Simulation summary

| Compound | Symmetry | Case | Theory | Remark | Result |
|---|---|---|---|---|---|
| LuPdSn | P31m | Y_Lu center, 1 in 9 | HSE06 | - | electronic density of states near the Fermi level (within about 0.4 eV) 0.333 states/eV per atom |
| CrPdAs(001) surface | Pnma | 15.1 Å film | PBEsol+DMFT | - | largest paramagnetic-state d-shell local moment at long times 3.963 μ_B; largest instantaneous d-electron local moment 4.113 μ_B |
| Nb5Si3 | P63/mcm | Li substituting for Si, 1 in 12 | PBEsol | doubtful: the average over energy may be far from the value at the Fermi level itself, and can even change the other way | electronic density of states near the Fermi level (within about 0.4 eV) 0.666 states/eV per atom |
| Au2Cu2Sn3Bi | P3m1 | - | LDA | doubtful: it includes the strain energy of another functional's geometry | enthalpy of formation 0.00 eV atom⁻¹ |
| Sc3CoAl3Sn2 | P31m | Cd_Al center, 1 in 9 | HSE06 | - | substitution energy 0.68 eV |
| ScBi2S4Br | C2/m | - | HSE06 | - | unit cell dimension a 12.70 Å; b 3.829 Å; lattice constant c 9.651 Å |
| YZr2Ga | Cmcm | (010) surface, 10.3 Å film | HISS | - | work function 3.17 eV |
| Mg2NiCu | Fm-3m | - | r2SCAN+rVV10 | - | electronic density of states near the Fermi level (within about 0.2 eV) 0.411 states/eV per atom; mean magnitude of the group velocity on the Fermi surface 8.064 10⁵ m/s |
| ScTaO4 | P2/m | 2D sheet, 1 layer | HSE06+D3(BJ) | - | optical absorption of the free-standing film at λ = 589 nm 0.000 %; optical absorption of the free-standing film at λ = 193 nm 10.48 % |
| Nb2VMo(110) surface | Fm-3m | 6.7 Å film | PBEsol | - | specific surface energy 2.66 J/m² |
| Sr2AuN(11-20) surface | R3m | 5.7 Å film | PBEsol | - | E_vac − E_CBM 2.62 eV |
| NaGeP | P63mc | - | r2SCAN+rVV10 | - | electron band mass 0.28 m_e |
| MnNiSn | P63/mmc | - | HSE06 | - | magnetic moment 1.40 μB per atom |
| ZrPt4Hg3Au | Fmm2 | - | WC | - | electronic density of states near the Fermi level (within about 0.4 eV) 0.545 states/eV per atom |
| WMn2Si(110) surface | Fm-3m | 6.1 Å film | WC | doubtful: it includes the strain energy of another functional's geometry | specific surface energy 3.01 J/m² |
| ZrRhAu | I4mm | - | PBEsol | - | electronic density of states near the Fermi level (within about 0.2 eV) 0.649 states/eV per atom; mean magnitude of the group velocity on the Fermi surface 2.962 10⁵ m/s; C11 193.7 GPa; C12 208.1 GPa; C13 134.2 GPa; C33 263.6 GPa |
| AgZnVO4(100) surface | I-4 | 10.1 Å film | r²SCAN | - | E_vac − E_VBM 7.14 eV |
| Au3CuSn4 | P-3m1 | In_Sn center (site 1 of 4), 1 in 24 | SevenNet-l3i5 (machine-learned potential) | - | substitution energy -0.06 eV |
| NaBeP(101) surface | P4/nmm | 13.0 Å film | sX-LDA | - | computed lowest direct band-gap energy E_dir 0.840 eV |
| CoNi3(100) surface | Imm2 | 4.9 Å film | HSE06 | doubtful: it includes the strain energy of another functional's geometry | specific surface energy 1.65 J/m² |
| In3Te(001) surface | Pnma | 6.5 Å film | r²SCAN | doubtful | specific surface energy 0.25 J/m² |
| In6GaN2As5 | Cm | Ti_In center (site 2 of 6), 1 in 18 | r²SCAN | - | electronic density of states near the Fermi level (within about 0.4 eV) 0.129 states/eV per atom; degree of spin polarisation around E_F 20.76 %; net spin magnetization integrated over the cell 0.255 μ_B; max. atomic spin moment m_s 0.225 μ_B |
| RbAuTe | P63/mmc | (11-20) surface, 9.4 Å film | PBEsol | - | E_vac − E_CBM 2.73 eV |
| Al4NP3 | Cm | Sn_Al center (site 3 of 4), 1 in 16 | mBEEF | doubtful: it includes the strain energy of another functional's geometry | substitution energy 2.72 eV |
| MgLaRu2Ge2 | P4mm | neutral Ge-on-Ru antisite, 24-atom cell | HSE06 | - | electronic density of states near the Fermi level (within about 0.4 eV) 0.346 states/eV per atom |
| Fe7Ir | I4/mmm | (100) surface, 4.0 Å film | r²SCAN | - | average nearest-neighbor distance 2.445 Å; film thickness (nucleus to nucleus) 2.305 Å; shortest interatomic distance 2.414 Å |
| Sc2TiGa9 | P4/mmm | V_Ga^{0} center (site 1 of 4), 24-atom cell | HSE06 | - | electronic density of states near the Fermi level (within about 0.4 eV) 0.294 states/eV per atom |
| CoFCl | P21/m | 2D sheet, 1 layer | sX-LDA | - | E_vac − E_CBM 2.52 eV |
| Ca3Pd4Sn2(010) surface | C2/m | 4.5 Å film | HSE06 | doubtful: it includes the strain energy of another functional's geometry | specific surface energy 0.91 J/m² |
| Pb3S2Se | P21/m | (010) surface, 8.4 Å film | r²SCAN | - | specific surface energy 0.28 J/m² |
| CdSnGe2O7 | Imma | V_O^{0} center (site 1 of 4), 44-atom cell, from the pure elements | BLYP | doubtful: it includes the strain energy of another functional's geometry | energy of formation 2.92 eV |
| SrZnGa2(001) surface | Cmcm | 10.1 Å film | PBEsol | - | computed VBM–CBM gap 0.00 eV |